DFT results

Ga3InTeSe3 (P3m1) / r²SCAN+D3(BJ)-ATM (remark: doubtful) / mean electronic relative permittivity 7.447